Co5AlCu (I4mm), +1.6% biaxial strain in the (001) plane
functional: MACE-MPA-0 (machine-learned potential)
E(ε) − E(0): 0.796 meV atom⁻¹
direction-averaged in-plane stress σ$_{ip}$ (positive for tension): 0.558 GPa

Mo2NiCuAl6 (Amm2)
functional: r2SCAN
calculated density: 5.638 g/cm3
average nearest-neighbor distance: 2.578 Å
length of lattice vector a: 4.369 Å
cell parameter along the b axis: 4.380 Å
c lattice constant: 14.65 Å
average nearest-neighbor distance at the 14-coordinate Mo site: 2.798 Å